{"formula": "C8H26Al2N4", "sg": "P-1", "xc": "vdW-DF", "calculated E_gap [eV]": 3.92}